Calculated properties

Ba2SrZn [P4mm] was studied in HSEsol+SOC, where its cell volume per atom equals 45.3 Å3/atom.